Calculated properties

[r2SCAN-D4/SMD//B3LYP-D4 with no outer waters] aqueous conversion of [Fe(CH2N5)2(H2O)4] (octahedral, quintet, ligand bound by 2 ring N) to [Fe(CH2N5)2(H2O)3] (trigonal bipyramidal, quintet, ligand bound by 2 ring N), balanced by liquid water; ligand, in any protonation state: 5-aminotetrazolate (remark: not checked against measurements): standard Gibbs free energy change at 25 °C = 5.3 kJ/mol
[PBE0-D3(BJ)/SMD//B3LYP-D4 with no outer waters] aqueous conversion of [Mn(C3H2O4)2(H2O)2]²⁻ (octahedral, sextet, ligand bound by 4 carboxyl O) to [Mn(C3H2O4)2(H2O)]²⁻ (trigonal bipyramidal, sextet, ligand bound by 4 carboxyl O), balanced by liquid water; ligand, in any protonation state: malonate (remark: not checked against measurements): standard Gibbs free energy change at 25 °C = -0.3 kJ/mol
[r2SCAN-D4/SMD//B3LYP-D4 with no outer waters] aqueous conversion of [Cd(C2H7O7P2)(H2O)4]⁺ (octahedral, singlet, ligand bound by 1 alcohol OH and 1 phosphoryl O, protonated at coordinated alcohol O and phosphoryl O ×3) to [Cd(C2H7O7P2)(H2O)3]⁺ (octahedral, singlet, ligand bound by 1 alcohol OH and 2 phosphoryl O, protonated at coordinated alcohol O and phosphoryl O ×3), balanced by liquid water; ligand, in any protonation state: 1-hydroxyethane-1,1-diphosphonate (remark: not checked against measurements): standard Gibbs free energy change at 25 °C = 0.7 kJ/mol
[PBE0-D3(BJ)/SMD//B3LYP-D4 with no outer waters] the aqueous conversion of [In(C4H4O6)(OH)(H2O)4] (octahedral, singlet, ligand bound by 1 carboxyl O, protonated at alcohol O ×2) to [In(C4H4O6)(OH)(H2O)2] (octahedral, singlet, ligand bound by 1 alcohol OH and 2 carboxyl O, protonated at alcohol O and coordinated alcohol O), balanced by liquid water; ligand, in any protonation state: L-tartrate (remark: not checked against measurements): standard Gibbs free energy change at 25 °C = -2.2 kJ/mol
[ωB97M-V/SMD//B3LYP-D4 with no outer waters] aqueous conversion of [Ba(HO2)(H2O)8]⁺ (capped square antiprismatic, singlet, ligand bound by 1 OH, protonated at coordinated O) to [Ba(HO2)(H2O)8]⁺ (capped square antiprismatic, singlet, ligand bound by 1 O, protonated at O), ligand, in any protonation state: peroxide (remark: not checked against measurements): standard Gibbs free energy change at 25 °C = 2.7 kJ/mol
[r2SCAN-D4/SMD//B3LYP-D4 with no outer waters] aqueous conversion of [Sn(SO4)(OH)(H2O)2]⁻ (distorted seesaw, singlet, ligand bound by 1 sulfuryl O) to [Sn(SO4)(OH)]⁻ (trigonal pyramidal, singlet, ligand bound by 2 sulfuryl O), balanced by liquid water; ligand, in any protonation state: sulfate (remark: not checked against measurements): standard Gibbs free energy change at 25 °C = -5.0 kJ/mol
[LC-ωPBE-D3(BJ)/SMD//B3LYP-D4 with no outer waters] aqueous conversion of [Pb(C6H4O7)(H2O)]²⁻ (distorted seesaw, singlet, ligand bound by 1 alcohol O and 2 carboxyl O) to [Pb(C6H4O7)]²⁻ (trigonal pyramidal, singlet, ligand bound by 1 alcohol O and 2 carboxyl O), balanced by liquid water; ligand, in any protonation state: citrate (remark: not checked against measurements): standard Gibbs free energy change at 25 °C = -6.1 kJ/mol
[ωB97M-V/SMD//B3LYP-D4 with no outer waters] the aqueous conversion of [Cu(C6H5O3)(H2O)4]⁺ (octahedral, doublet, ligand bound by 1 carbonyl O and 1 phenolic O) to [Cu(C6H5O3)(H2O)3]⁺ (square pyramidal, doublet, ligand bound by 1 carbonyl O and 1 phenolic O), balanced by liquid water; ligand, in any protonation state: maltolate (remark: not checked against measurements): standard Gibbs free energy change at 25 °C = -3.6 kJ/mol
[LC-ωPBE-D3(BJ)/SMD//B3LYP-D4 with no outer waters] aqueous conversion of [WO2(C7H4O3)(OH)(H2O)]⁻ (distorted octahedral, singlet, ligand bound by 1 carboxyl O and 1 phenolic O) to [WO2(C7H5O3)(OH)2]⁻ (trigonal bipyramidal, singlet, ligand bound by 1 carboxyl O, protonated at phenolic O), balanced by liquid water; ligand, in any protonation state: salicylate (remark: not checked against measurements): standard Gibbs free energy change at 25 °C = 8.6 kJ/mol
[PBE0-D3(BJ)/SMD//B3LYP-D4 with no outer waters] aqueous conversion of [Hg(C2O4)2(H2O)2]²⁻ (distorted square pyramidal, singlet, ligand bound by 3 carboxyl O) to [Hg(C2O4)2]²⁻ (tetrahedral, singlet, ligand bound by 4 carboxyl O), balanced by liquid water; ligand, in any protonation state: oxalate (remark: not checked against measurements): standard Gibbs free energy change at 25 °C = -16.7 kJ/mol
[r2SCAN-D4/SMD//B3LYP-D4 with no outer waters] aqueous conversion of [Zn(C6H18N4)(H2O)2]²⁺ (distorted octahedral, singlet, ligand bound by 4 amine N) to [Zn(C6H18N4)(H2O)]²⁺ (trigonal bipyramidal, singlet, ligand bound by 4 amine N), balanced by liquid water; ligand, in any protonation state: triethylenetetramine (remark: not checked against measurements): standard Gibbs free energy change at 25 °C = -8.3 kJ/mol
[ωB97M-V/SMD//B3LYP-D4 with no outer waters] aqueous conversion of [La(H3SiO4)2(H2O)6]⁺ (square antiprismatic, singlet, ligand bound by 2 O, protonated at O ×6) to [La(H3SiO4)2(H2O)5]⁺ (capped octahedral, singlet, ligand bound by 2 O, protonated at O ×6), balanced by liquid water; ligand, in any protonation state: silicate (remark: not checked against measurements): standard Gibbs free energy change at 25 °C = 5.8 kJ/mol
[r2SCAN-D4/SMD//B3LYP-D4 with no outer waters] aqueous conversion of [Ba(C2O4)(H2O)8] (tricapped trigonal prismatic, singlet, ligand bound by 1 carboxyl O) to [Ba(C2O4)(H2O)7] (dodecahedral, singlet, ligand bound by 1 carboxyl O), balanced by liquid water; ligand, in any protonation state: oxalate (remark: not checked against measurements): standard Gibbs free energy change at 25 °C = -7.8 kJ/mol
[ωB97M-V/SMD//B3LYP-D4 with no outer waters] aqueous conversion of [Pd(C2H3O2)2(H2O)2] (square planar, singlet, ligand bound by 2 carboxyl O) to [Pd(C2H3O2)2(H2O)] (square planar, singlet, ligand bound by 3 carboxyl O), balanced by liquid water; ligand, in any protonation state: acetate (remark: not checked against measurements): standard Gibbs free energy change at 25 °C = 14.4 kJ/mol
[ωB97M-V/SMD//B3LYP-D4 with 12 explicit outer waters and a learned potential's vibrations] aqueous conversion of [Zr(C2H3O2)(OH)(H2O)5]²⁺ (dodecahedral, singlet, ligand bound by 2 carboxyl O) to [Zr(C2H3O2)(OH)(H2O)6]²⁺ (square antiprismatic, singlet, ligand bound by 1 carboxyl O), balanced by liquid water; ligand, in any protonation state: acetate (remark: not checked against measurements; unsure by about 10 kJ/mol): standard Gibbs free energy change at 25 °C = 14.0 kJ/mol
[r2SCAN-D4/SMD//B3LYP-D4 with no outer waters] aqueous conversion of [Ru(C6H18N4)(H2O)2]³⁺ (octahedral, doublet, ligand bound by 4 amine N) to [Ru(C6H19N4)(OH)(H2O)2]³⁺ (octahedral, doublet, ligand bound by 3 amine N, protonated at amine N), balanced by liquid water; ligand, in any protonation state: triethylenetetramine (remark: not checked against measurements): standard Gibbs free energy change at 25 °C = 7.6 kJ/mol
[r2SCAN-D4/SMD//B3LYP-D4 with no outer waters] aqueous conversion of [Ce(H2PO2)(H2O)7]²⁺ (dodecahedral, doublet, ligand bound by 1 O) to [Ce(H2PO2)(H2O)6]²⁺ (pentagonal bipyramidal, doublet, ligand bound by 1 O), balanced by liquid water; ligand, in any protonation state: hypophosphite (remark: not checked against measurements; Ce's f orbital was held fixed, which can move it by several kJ/mol): standard Gibbs free energy change at 25 °C = 12.9 kJ/mol
[LC-ωPBE-D3(BJ)/SMD//B3LYP-D4 with no outer waters] aqueous conversion of [Zn(C6H15NO3)(H2O)2]²⁺ (distorted octahedral, singlet, ligand bound by 3 alcohol OH and 1 amine N, protonated at coordinated alcohol O ×3) to [Zn(C6H15NO3)(H2O)]²⁺ (trigonal bipyramidal, singlet, ligand bound by 3 alcohol OH and 1 amine N, protonated at coordinated alcohol O ×3), balanced by liquid water; ligand, in any protonation state: triethanolamine (remark: not checked against measurements): standard Gibbs free energy change at 25 °C = 0.2 kJ/mol
[ωB97M-V/SMD//B3LYP-D4 with 12 explicit outer waters and a learned potential's vibrations] aqueous conversion of [Hf(C5H9NO2)(OH)4(H2O)] (octahedral, singlet, ligand bound by 1 carboxyl O, protonated at amine N) to [Hf(C5H8NO2)(OH)3(H2O)] (octahedral, singlet, ligand bound by 1 amine N and 1 carboxyl O), balanced by liquid water; ligand, in any protonation state: L-prolinate (remark: not checked against measurements; unsure by about 10 kJ/mol): standard Gibbs free energy change at 25 °C = 3.0 kJ/mol
[LC-ωPBE-D3(BJ)/SMD//B3LYP-D4 with no outer waters] the aqueous conversion of [WO2(C2H4NO2)(OH)2]⁻ (distorted octahedral, singlet, ligand bound by 1 O on N and 1 carbonyl O, protonated at amide N) to [WO2(C2H3NO2)(OH)]⁻ (trigonal bipyramidal, singlet, ligand bound by 1 O on N and 1 carbonyl O), balanced by liquid water; ligand, in any protonation state: acetohydroxamate (remark: not checked against measurements): standard Gibbs free energy change at 25 °C = 13.8 kJ/mol
[PBE0-D3(BJ)/SMD//B3LYP-D4 with no outer waters] aqueous conversion of [Hf(C2H3O2)2(H2O)4]²⁺ (dodecahedral, singlet, ligand bound by 4 carboxyl O) to [Hf(C2H3O2)(C2H4O2)(OH)(H2O)5]²⁺ (square antiprismatic, singlet, ligand bound by 2 carboxyl O, protonated at carboxyl O), balanced by liquid water; ligand, in any protonation state: acetate (remark: not checked against measurements): standard Gibbs free energy change at 25 °C = 22.3 kJ/mol
[r2SCAN-D4/SMD//B3LYP-D4 with no outer waters] aqueous conversion of [Hf(C7H4O3)(OH)2(H2O)3] (distorted capped trigonal prismatic, singlet, ligand bound by 1 carboxyl O and 1 phenolic O) to [Hf(C7H5O3)(OH)3(H2O)] (octahedral, singlet, ligand bound by 2 carboxyl O, protonated at phenolic O), balanced by liquid water; ligand, in any protonation state: salicylate (remark: not checked against measurements): standard Gibbs free energy change at 25 °C = -1.3 kJ/mol
[LC-ωPBE-D3(BJ)/SMD//B3LYP-D4 with no outer waters] the aqueous conversion of [BaBr(H2O)7]⁺ (distorted dodecahedral, singlet) to [BaBr(H2O)6]⁺ (pentagonal bipyramidal, singlet), balanced by liquid water (remark: not checked against measurements): standard Gibbs free energy change at 25 °C = 4.1 kJ/mol
[LC-ωPBE-D3(BJ)/SMD//B3LYP-D4 with no outer waters] aqueous conversion of [Hf(C6H12NO3)(OH)(H2O)2] (capped octahedral, singlet, ligand bound by 3 alcohol O and 1 amine N) to [Hf(C6H12NO3)(OH)(H2O)] (octahedral, singlet, ligand bound by 3 alcohol O and 1 amine N), balanced by liquid water; ligand, in any protonation state: triethanolamine (remark: not checked against measurements): standard Gibbs free energy change at 25 °C = -4.6 kJ/mol
[ωB97M-V/SMD//B3LYP-D4 with no outer waters] the aqueous conversion of [TiF(OH)3(H2O)2]⁻ (distorted octahedral, doublet) to [TiF(OH)3(H2O)]⁻ (trigonal bipyramidal, doublet), balanced by liquid water (remark: not checked against measurements): standard Gibbs free energy change at 25 °C = 0.7 kJ/mol
[r2SCAN-D4/SMD//B3LYP-D4 with no outer waters] aqueous conversion of [Ce(NO2)(H2O)7]²⁺ (distorted capped square antiprismatic, doublet, ligand bound by 2 O) to [Ce(NO2)(H2O)8]²⁺ (capped square antiprismatic, doublet, ligand bound by 1 O), balanced by liquid water; ligand, in any protonation state: nitrite (remark: not checked against measurements; Ce's f orbital was held fixed, which can move it by several kJ/mol): standard Gibbs free energy change at 25 °C = 10.0 kJ/mol
[PBE0-D3(BJ)/SMD//B3LYP-D4 with no outer waters] aqueous conversion of [Hg(C6H5N3)(H2O)5]²⁺ (distorted octahedral, singlet, ligand bound by 1 ring N, protonated at ring N) to [Hg(C6H5N3)(H2O)4]²⁺ (square pyramidal, singlet, ligand bound by 1 ring N, protonated at ring N), balanced by liquid water; ligand, in any protonation state: benzotriazole (remark: not checked against measurements): standard Gibbs free energy change at 25 °C = -4.4 kJ/mol
[ωB97M-V/SMD//B3LYP-D4 with no outer waters] aqueous conversion of [Mg(NO3)(OH)(H2O)4] (octahedral, singlet, ligand bound by 1 O) to [Mg(NO3)(OH)(H2O)3] (trigonal bipyramidal, singlet, ligand bound by 1 O), balanced by liquid water; ligand, in any protonation state: nitrate (remark: not checked against measurements): standard Gibbs free energy change at 25 °C = 11.3 kJ/mol
[LC-ωPBE-D3(BJ)/SMD//B3LYP-D4 with no outer waters] aqueous conversion of [Mn(C6H5O7)(H2O)3] (octahedral, quintet, ligand bound by 1 alcohol O and 2 carboxyl O, protonated at carboxyl O) to [Mn(C6H5O7)(H2O)2] (square pyramidal, quintet, ligand bound by 1 alcohol O and 2 carboxyl O, protonated at carboxyl O), balanced by liquid water; ligand, in any protonation state: citrate (remark: not checked against measurements): standard Gibbs free energy change at 25 °C = 12.6 kJ/mol
[r2SCAN-D4/SMD//B3LYP-D4 with no outer waters] aqueous conversion of [Bi(C2HO4)(H2O)6]²⁺ (dodecahedral, singlet, ligand bound by 2 carboxyl O, protonated at carboxyl O) to [Bi(C2HO4)(H2O)7]²⁺ (dodecahedral, singlet, ligand bound by 1 carboxyl O, protonated at carboxyl O), balanced by liquid water; ligand, in any protonation state: oxalate (remark: not checked against measurements): standard Gibbs free energy change at 25 °C = 20.4 kJ/mol
[LC-ωPBE-D3(BJ)/SMD//B3LYP-D4 with no outer waters] aqueous conversion of [V(C4H4O6)(H2O)4]⁺ (octahedral, triplet, ligand bound by 1 alcohol O and 1 carboxyl O, protonated at alcohol O and carboxyl O) to [V(C4H4O6)(H2O)3]⁺ (octahedral, triplet, ligand bound by 1 alcohol OH and 2 carboxyl O, protonated at alcohol O and coordinated alcohol O), balanced by liquid water; ligand, in any protonation state: L-tartrate (remark: not checked against measurements): standard Gibbs free energy change at 25 °C = 9.9 kJ/mol
[PBE0-D3(BJ)/SMD//B3LYP-D4 with no outer waters] aqueous conversion of [La(C4H5O6)(H2O)7]²⁺ (square antiprismatic, singlet, ligand bound by 1 carboxyl O, protonated at alcohol O ×2 and carboxyl O) to [La(C4H5O6)(H2O)5]²⁺ (square antiprismatic, singlet, ligand bound by 2 alcohol OH and 1 carboxyl O, protonated at carboxyl O and coordinated alcohol O ×2), balanced by liquid water; ligand, in any protonation state: L-tartrate (remark: not checked against measurements): standard Gibbs free energy change at 25 °C = -0.1 kJ/mol